DFT results

According to MACE-MPA-0 (machine-learned potential), Mn3Fe4 (No. 160) (remark: not the ground state) has a lowest q = 0 optical phonon frequency ν_opt (minus sign if imaginary) of 46.59 cm^-1.

According to hybrid DFT (HSE06), an Ir-for-Si substitution (Ir_Si) in thortveitite (Sc2Si2O7) (No. 12) (sublattice concentration 1/8) has a mean dopant-site bond length (CN = 4) of 1.930 Å and a relative change in volume per atom of 1.780 %.

At the hybrid DFT (HSE06) level, a Cd-for-Co substitution (Cd_Co) in fluorite-type CoSi2 (sublattice concentration 1/16) shows a near-Fermi-level density of states (DOS, window half-width ≈ 0.4 eV) of 0.232 states/eV per atom.

At the DFT (PBEsol) level, a neutral missing Au atom (v_Au) in Mg4RhAu2Ag (No. 166) (32-atom simulation cell) shows a near-Fermi-level density of states (DOS, window half-width ≈ 0.4 eV) of 0.348 states/eV per atom.

According to DFT (PBEsol), the (1 0 0) surface of Ra2MgF6 (No. 139) (d_slab = 4.1 Å) has an E_surf of 0.38 J/m^2.

At the hybrid DFT (HSE06) level, the (0 1 0) surface of InAl3As3Sb (No. 8) (d_slab = 8.3 Å) shows a computed lowest direct bandgap of 2.002 eV.

According to DFT (PBEsol), the (11-20) surface of TiCo2Al2 (No. 160) (d_slab = 8.2 Å) has a workfunction of 3.70 eV.

At the DFT (r2SCAN) level, a neutral missing La atom (v_La) (11-fold site) in La2AgGa2 (No. 12) (30-atom simulation cell) shows a near-Fermi-level density of states (DOS, window half-width ≈ 0.4 eV) of 0.736 states/eV per atom.

According to DFT (LDA), the (010) surface of Hg3S2Se (Cmc21) (10.9 Å film) (remark: doubtful: it includes the strain energy of another functional's geometry) has an E_surf of 0.31 J/m^2.

At the hybrid DFT (HSE06) level, a neutral S vacancy (site 2 of 6) in NaYP2S6 (P-1) (40-atom cell) shows an average outward breathing displacement of the defect's nearest neighbours of -0.291 Å and a maximum host-atom displacement of 0.322 Å.

According to DFT (LDA), neutral S on the Se site (S_Se) (site 2 of 5) in a sheet of Hf2TaSSe5 (27-atom simulation cell) (remark: doubtful) has a workfunction of 5.18 eV.

At the BEEF-vdW level, Cu3HgCo4S8 (R-3m) (remark: doubtful: it includes the strain energy of another functional's geometry) shows an E_form of -0.28 eV per atom.